Formula  Symmetry  Functional  Formation energy [eV per atom]
Sr2SbI  R-3m  hybrid DFT (HSE06)  -1.5
Hf2ZrN  Cmmm  optB88-vdW  -1.1